{"formula": "BiCs4Sb3N4", "sg": "Cm", "xc": "PET-OMAD-S (machine-learned potential)", "shear modulus (Hill average) [GPa]": 3.54, "Young's modulus (Hill average) [GPa]": 8.91, "highest zone-centre vibration of the computed cell [cm⁻¹]": 2092, "energy of mixing from CsBiN and CsSbN in the C2/m structure [meV/atom]": 0.324, "Poisson's ratio (Hill average)": 0.260, "longitudinal speed of sound in a polycrystal [km/s]": 1.598}
{"formula": "antifluorite Na2S", "sg": "Fm-3m", "xc": "PET-OMAD-S (machine-learned potential)", "shear modulus (Hill average) [GPa]": 15.95, "Young's modulus (Hill average) [GPa]": 40.27, "elastic constant C11 [GPa]": 50.78, "elastic constant C12 [GPa]": 16.93, "elastic constant C44 [GPa]": 15.34, "Poisson's ratio (Hill average)": 0.262, "observed": "C11 = 81.4 GPa (antifluorite), C12 = 33.4 GPa (antifluorite), C44 = 21.3 GPa (antifluorite)"}
{"formula": "Cu2NiBa", "sg": "R-3m", "xc": "SevenNet-0 (machine-learned potential)", "shear modulus (Hill average) [GPa]": 18.58, "Young's modulus (Hill average) [GPa]": 50.19, "elastic constant C11 [GPa]": 130.0, "elastic constant C12 [GPa]": 68.35, "elastic constant C13 [GPa]": 19.22, "elastic constant C33 [GPa]": 73.06}
{"formula": "Sn3Si3GeC3", "sg": "Cm", "xc": "MACE-MPA-0 (machine-learned potential)", "shear modulus (Hill average) [GPa]": 35.70, "Young's modulus (Hill average) [GPa]": 94.94, "highest zone-centre vibration of the computed cell [cm⁻¹]": 624.9, "Poisson's ratio (Hill average)": 0.330, "longitudinal speed of sound in a polycrystal [km/s]": 5.150, "transverse speed of sound in a polycrystal [km/s]": 2.595}
{"formula": "Zn2SrN2", "sg": "P-3m1", "xc": "PBEsol", "shear modulus (Hill average) [GPa]": 82.69, "Young's modulus (Hill average) [GPa]": 202.4, "elastic constant C11 [GPa]": 226.0, "elastic constant C12 [GPa]": 57.03, "elastic constant C13 [GPa]": 75.53}
{"formula": "Ba4Ag3AuAs2P2", "sg": "Imm2", "xc": "PET-OMat-S (machine-learned potential)", "shear modulus (Hill average) [GPa]": 28.63, "Young's modulus (Hill average) [GPa]": 71.99, "highest zone-centre vibration of the computed cell [cm⁻¹]": 242.2, "energy of mixing from Ba2Ag2AsP and Ba2Au2AsP in the P-6m2 structure [meV/atom]": 0.479, "Poisson's ratio (Hill average)": 0.257, "longitudinal speed of sound in a polycrystal [km/s]": 3.690}
{"formula": "Sr2SiO4", "sg": "P21/m", "xc": "rigid-ion Morse (force field)", "shear modulus (Hill average) [GPa]": 17.35, "Young's modulus (Hill average) [GPa]": 46.51, "Poisson's ratio (Hill average)": 0.341, "longitudinal speed of sound in a polycrystal [km/s]": 4.213, "transverse speed of sound in a polycrystal [km/s]": 2.072, "elastic Debye temperature [K]": 276.7}
{"formula": "CuCa2O2Br", "sg": "R-3m", "xc": "PET-OMAD-S+D3(BJ) (machine-learned potential)", "shear modulus (Hill average) [GPa]": 29.65, "Young's modulus (Hill average) [GPa]": 77.55, "elastic constant C11 [GPa]": 110.4, "elastic constant C12 [GPa]": 49.10, "elastic constant C13 [GPa]": 41.67, "elastic constant C33 [GPa]": 118.6}
{"formula": "TaLuO4", "sg": "Cmc21", "xc": "MACE-MPA-0+D3(BJ) (machine-learned potential)", "shear modulus (Hill average) [GPa]": 68.62, "Young's modulus (Hill average) [GPa]": 175.6, "Poisson's ratio (Hill average)": 0.280, "longitudinal speed of sound in a polycrystal [km/s]": 5.031, "transverse speed of sound in a polycrystal [km/s]": 2.782, "elastic Debye temperature [K]": 391.4}
{"formula": "Zn4HgSe4Te", "sg": "Imm2", "xc": "Stillinger-Weber (force field)", "shear modulus (Hill average) [GPa]": 27.38, "Young's modulus (Hill average) [GPa]": 72.31, "Poisson's ratio (Hill average)": 0.320, "longitudinal speed of sound in a polycrystal [km/s]": 4.147, "transverse speed of sound in a polycrystal [km/s]": 2.132, "elastic Debye temperature [K]": 243.2}
{"formula": "WPb2O5", "sg": "C2/c", "xc": "MACE-MPA-0 (machine-learned potential)", "shear modulus (Hill average) [GPa]": 27.13, "Young's modulus (Hill average) [GPa]": 72.65, "highest zone-centre vibration of the computed cell [cm⁻¹]": 862.8, "Poisson's ratio (Hill average)": 0.339, "longitudinal speed of sound in a polycrystal [km/s]": 3.558, "transverse speed of sound in a polycrystal [km/s]": 1.756}
{"formula": "Hg2Zn2STe2Se", "sg": "Pm", "xc": "Stillinger-Weber (force field)", "shear modulus (Hill average) [GPa]": 22.63, "Young's modulus (Hill average) [GPa]": 60.52, "Poisson's ratio (Hill average)": 0.337, "longitudinal speed of sound in a polycrystal [km/s]": 3.667, "transverse speed of sound in a polycrystal [km/s]": 1.818, "elastic Debye temperature [K]": 201.9}